DFT results

r²SCAN predicts that Ba₂Pd₂Ag₁₅ (#166) has a quadrupole coupling size (Pd) of 51.5 MHz and a highest NQR line (Pd) of 15.5 MHz.